Simulation summary

compound; symmetry; case; expt.; method; remark; result
Au2CuSn3; P6_3/mcm; Ag on the Cu site, 25% Ag substitution; -; DFT (PBEsol); -; density of states within about 0.4 eV of the Fermi energy 0.358 states/eV per atom
HfNbCrN3; P3m1; -; -; DFT (PBE); -; heat of formation -0.98 eV per atom
ordered Si1.5Ge1.5N4; R3; neutral H interstitial, 28-atom simulation cell, with respect to the elemental phases; -; DFT (PBEsol); -; formation enthalpy 2.35 eV
ordered ZnS0.4Te0.6; R3m; -; -; AM05; -; calculated lowest direct band-gap energy E_dir 0.380 eV
c-BN(110) surface; -; d_slab = 12.7 Å; BN (cubic, F-43m): electron affinity -0.3 eV; DFT (PBEsol); -; electron affinity χ 4.28 eV
SnO; Pmn2_1; 2D sheet, N = 4 layers; SnO (P4/nmm): electron affinity 3.8 eV (printed film about 4 nm thick, UPS); r²SCAN+rVV10; -; electron affinity χ 3.41 eV
YAl4N5(100) surface; C2/m; d_slab = 17.4 Å; -; HSE06 hybrid DFT; -; calculated lowest direct band-gap energy E_dir 1.591 eV
ordered Hf0.5Zr0.5O2(010) surface; Pc; d_slab = 10.0 Å; -; DFT-LDA; -; electron affinity χ 3.91 eV
LaY4N5(11-20) surface; R-3m; d_slab = 5.3 Å; -; r²SCAN+rVV10; -; specific surface energy 2.65 J/m^2
R8 Si(10-11) surface; R-3; hydrogen-terminated film, 10.5 Å thick; -; DFT-LDA; doubtful: it includes the strain energy of another functional's geometry; E_surf with the bulk solid and H2 molecules as reference states -0.045 J/m^2
ordered W0.5Mo0.5Se0.5Te0.5S; P3m1; -; -; DFT (PBEsol); doubtful: it includes the strain energy of another functional's geometry; heat of formation -0.64 eV per atom
ZrSnTi2Se8; -; sheet; -; HSE06 hybrid DFT; doubtful: it includes the strain energy of another functional's geometry; mixing energy relative to isostructural ZrTiSe4 and SnTiSe4 sheets 10.93 meV/atom
Sb2InP3(11-20) surface; P-6m2; d_slab = 6.9 Å; -; r²SCAN+D3(BJ); doubtful: it includes the strain energy of another functional's geometry; specific surface energy 0.34 J/m^2
Pd3PtS4; Fmmm; -; -; MACE-MPA-0 (machine-learned potential); -; bulk elastic modulus 103 GPa
ordered Hf0.5Ti0.5Si; P2_1/m; -; -; DFT (PBE); -; volume per atom 16.1 Å^3/atom
Sr3P4; Fdd2; (010) surface, 4.3 Å film; -; HSE06 hybrid DFT; -; electron affinity χ 1.56 eV
zinc-blende Si0.5Ge0.5; -; neutral vacant Si site, simulation box of 54 atoms; -; r²SCAN+rVV10; doubtful; "total spin moment per cell 0.222 μ_B; highest spin moment of any atom 0.014 μ_B"
ThGeSe; I4/mmm; Ga on the Ge site, 1 of 10 replaced; -; DFT (PBEsol); doubtful; ΔE_sub 0.58 eV
In2S3; R-3c; -; In2S3 (β, I41/amd): smallest direct gap 2.03 eV (300 K, optical); GLLB-SC; -; calculated lowest direct band-gap energy E_dir 1.460 eV
ordered AlP0.5As0.5(11-20) surface; R3m; d_slab = 9.9 Å; -; DFT (PBEsol); -; ionisation energy 5.49 eV
ordered In0.5Al0.5P0.5As0.5; P3m1; -; -; PET-OMat-S (machine-learned potential); -; volume per atom 24.9 Å^3/atom
Si2N2O; Cmc2_1; B on the Si site, 1 of 12 replaced; -; r2SCAN meta-GGA; -; "calculated largest energy gap near the Fermi level 5.331 eV; calculated highest occupied to lowest unoccupied eigenvalue gap 0.205 eV"
CdCl2-type NiI2; R-3m; 2D sheet, 1 ML; -; LDA (VWN); not the ground state; net magnetic moment μ 0.65 μB per atom
Zr3CN2(10-10) surface; P-3m1; d_slab = 11.3 Å; -; DFT-LDA; doubtful: it includes the strain energy of another functional's geometry; specific surface energy 3.16 J/m^2